PET-OMat-S+D3(BJ) (machine-learned potential) predicts that AlIn$_{2}$Ga$_{9}$N$_{12}$ (P31m) has an E$_{form}$ of -0.57 eV atom⁻¹.
PBE predicts that the (0001) surface plane of ReFe$_{3}$ (P6$_{3}$/mmc) (4.0-Å-thick slab) has a mean NN distance of 2.393 Å, a separation of the film's two opposite outermost atomic planes of 1.916 Å and a shortest nearest-neighbor distance of 2.393 Å.